First-principles data

Task: estimate the DFT (r2SCAN) result for CuF8InNa2 [P-1, #2].
Answer: n(Cu 3d) per atom summed over filled states 8.8, occupied Cu 3d band center relative to the valence band maximum -2.37 eV, n(In 5s) per atom summed over filled states 0.5, occupied In 5s band center relative to the valence band maximum -3.89 eV, n(In 5p) per atom summed over filled states 0.5 and occupied In 5p band center relative to the valence band maximum -2.46 eV